Calculated properties

In2GaSb3Se9, two-dimensional crystal by PBE -> m_h* (harmonic average over directions) 0.389 m₀
KCu2BN2 (I4/mmm, no. 139) by r2SCAN -> m_h* (harmonic average over directions) 1.264 m₀
BaSrTiPbO6 (Pmm2, no. 25) by r2SCAN (remark: doubtful) -> m_h* (harmonic average over directions) 1.244 m₀
HgZnSn2O6 (R3, no. 146), biaxial ε_∥ = +2.4%, (0001) plane by TASK (remark: doubtful) -> m_h* (harmonic average over directions) 3.819 m₀
Zr2TiGeO8 (Cm, no. 8), biaxial ε_∥ = -3.6%, (010) plane by r2SCAN (remark: doubtful) -> m_h* (harmonic average over directions) 3.646 m₀, total energy per atom referenced to zero strain 40.20 meV atom⁻¹
PbHgS2 (P3m1, no. 156) by r2SCAN -> m_h* (harmonic average over directions) 0.692 m₀
Rb2AgAsO4 (P2_1/m, no. 11) by vdW-DF (remark: doubtful) -> m_h* (harmonic average over directions) 1.998 m₀
TiSnS4 (I-4m2, no. 119) by PBE -> m_h* (harmonic average over directions) 1.161 m₀
SnGeTi2O8 (Pmmm), +1.6% uniaxial strain along [001], other dimensions held by PBE -> m_h* (harmonic average over directions) 1.698 m₀
ordered In0.75Sc0.25N (P3m1, no. 156), in the unit cell of In3AlN4 by PBEsol -> m_h* (harmonic average over directions) 0.340 m₀, arithmetic mean of the Voigt and Reuss shear moduli 45.75 GPa, Young's modulus (Voigt–Reuss–Hill average) 126.7 GPa, c11 256.4 GPa, c12 161.3 GPa
GaAlP2 (R3m) by r2SCAN -> m_h* (harmonic average over directions) 0.282 m₀
ordered Sn0.5Ge0.5O2 (Cmmm, no. 65), biaxial ε_∥ = -3%, (010) plane by PBEsol -> m_h* (harmonic average over directions) 1.382 m₀